DFT-r2SCAN gives the Zn_In defect (site 1 of 2) in indium gallium aluminum phosphide (In2Ga3Al3P8) [Pm, no. 6] (1 in 4) an a-axis lattice constant of 6.814 Å, a cell length b of 3.888 Å, a c of 13.04 Å, a mean dopant–neighbour distance over the 4 closest atoms of 2.373 Å and a change in cell volume per atom of -1.690 %.
DFT-r2SCAN predicts that Hf4Ti15MnNb4N24 [I4mm, no. 107] has an a-axis lattice constant of 6.136 Å and a c of 25.95 Å.
DFT-r2SCAN gives the As_In defect in chalcopyrite AIS [I-42d, no. 122] (1 in 10) an a-axis lattice constant of 5.895 Å, a c of 11.33 Å, a mean dopant–neighbour distance over the 4 closest atoms of 2.481 Å and a change in cell volume per atom of -0.025 %.
DFT-r2SCAN gives Si substituting for As (site 6 of 6) in In2Ga2PAs3 [Pm] (1 in 12) an a-axis lattice constant of 7.220 Å, a cell length b of 4.058 Å, a c of 13.71 Å, a mean dopant–neighbour distance over the 4 closest atoms of 2.495 Å and a change in cell volume per atom of -0.260 %.